Q: What does r2SCAN give for WC-type ZrSe?
A: The net magnetic moment μ is 0.00 Bohr magnetons per atom.